Calculations on BaGa (R-3m) with PBEsol yield a calculated occupied-unoccupied gap of 0.000 eV.
With r²SCAN, we obtain for a neutral Mg antisite on the La site (Mg$_{La}$) in MgLa$_2$GeO$_6$ (R-3) (supercell of 30 atoms) an average nearest-neighbor outward relaxation at the defect site of -0.329 Å and a max. displacement of host atoms of 0.334 Å.
With r²SCAN, we obtain for HfTi5C3 (C2/m) a lattice constant a of 9.698 Å, a unit cell dimension b of 7.074 Å and a cell parameter along the c axis of 7.972 Å.
Calculations on LiCuAg$_2$ZrSe$_4$ (P-42m) with PBEsol yield a volume of 23.6 Å³ per atom.
With HLE16, we obtain for Ti replacing In (Ti$_{In}$) in CuInTe$_2$ (I-42d) (1 out of 10) a total spin magnetic moment of the cell of 0.999 Bohr magnetons and a largest on-site spin moment of 1.497 Bohr magnetons.
With PBEsol, we obtain for Mg$_2$TiO$_4$ (Pbam) a calculated maximum bandgap in the neighbourhood of the Fermi energy of 2.600 eV and a calculated occupied-unoccupied gap of 2.600 eV.
With SCAN+rVV10, we obtain for C substituting for N (site 4 of 4) in Zr3Ti4N7 (R-3m) (4.76% C) a DOS near E$_F$ (about ±0.4 eV) of 0.370 states/eV per atom.
With EV93, we obtain for a film, in (101) orientation, of Pt$_3$Ga (approximately 9 Å thick, with Ni on the outermost Pt sites) a DOS near E$_F$ (about ±0.2 eV) of 0.785 states/eV per atom, a spin polarization near E$_F$ of -31.51 % and a largest on-site spin moment of 0.612 Bohr magnetons.
Calculations on the (100) face of In$_3$NP$_2$ (Imm2) (film 7.9 angstroms in thickness) with PBEsol yield an E$_{vac}$ − E$_{VBM}$ of 5.30 eV.
Calculations on a neutral Pt antisite on the La site (Pt$_{La}$) (next to 2 Pt, 1 S and 3 Se) in La$_6$PtSe$_3$S$_2$ (P-1) (supercell of 36 atoms) with r2SCAN+D3(BJ)-ATM yield a DOS near E$_F$ (about ±0.4 eV) of 0.526 states/eV per atom.
With HSE06, we obtain for CaHf$_4$Zn$_5$ (P4/mmm) a DOS near E$_F$ (about ±0.2 eV) of 0.248 states/eV per atom.
With OFR2, we obtain for Si substituting for O (3-fold site) in orthorhombic CaZrO3 (Pnma) (1 in 24) (remark: doubtful: it includes the strain energy of another functional's geometry) a substitution energy of 10.59 eV.